DFT results

HSE06 run on PbSb2O6-type calcium metaantimonate [#162] finished: calculated Eg^dir = 5.12 eV
r²SCAN run on calcium copper hydride (CaCuH3) [#221] finished: atomic volume = 9.3 A^3/atom